Calculated properties

## the reaction (CH3)2NNH2* → CH3N(CH2)NH2* + H* on Ir(111) precovered with 2.9 CH2CHCH2 per nm², 1.03 nm² cell
harmonic transition-state theory on RPBE//rev-vdW-DF2 results
remark: the layer rearranges into a higher form than its reference, and a lower one may exist; any barrier to entering the layer is left out; may be too fast, as any rise to the separated fragments isn't counted
log10 of the probability of reaction per impinging gas molecule at 300 °C, provided the layer does not block it: -18.0